{"formula": "Cl2N2TiZr", "sg": "P2/m, No. 10", "case": "isolated sheet, 1 layer", "xc": "PBE+D3(BJ)", "ΔEf [eV per atom]": -1.73}